First-principles data

HSE06 on r2SCAN geometries predicts that an O atom (bonded to 3 In; 3.77 Å from the defect) at interstitial H (charge -1; as a hydroxyl; nearest metals Ga at 2.3 Å, In at 2.8 Å, In at 2.9 Å, In at 3.2 Å and In at 3.3 Å) in InGaZnO4 in the amorphous phase (remark: such values missed their lab check; a learned potential made the glass; it may ionize in a larger cell; metals trap two of the electrons, and in HSE06 such forms are almost never as stable as charge +1) has an electric quadrupole coupling constant C_Q of the O-17 nucleus of 5.22 MHz.